{"formula": "CsSb₃Zn₄", "sg": "P4/mmm", "xc": "r²SCAN+rVV10", "computed bandgap [eV]": 0.00}